DFT results

[r2SCAN+rVV10] bare monoclinic-phase ZrO2 (-111) substrate, surface Zr atom (bonded to 6 O, and to C of the adsorbate; 1.5 Å below the adsorbate-free surface's top heavy atom) beside intact adsorbed HfCp(NMe2)3, coverage 0.75 per nm²: shortest Zr-O bond distance = 2.07 Å, longest Zr–O bond length = 2.15 Å, surface–adsorbate Zr–C bond length = 2.87 Å